Calculated properties

Task: estimate the TPSS result for orthorhombic ordered In0.4Ga0.4Al0.2P(010) (#44) (7.9 Å slab).
Answer: electron affinity 4.10 eV

Task: estimate the rev-vdW-DF2 result for a sheet of PbCdBr4 (P2/m) (1 layer).
Answer: electron affinity 4.12 eV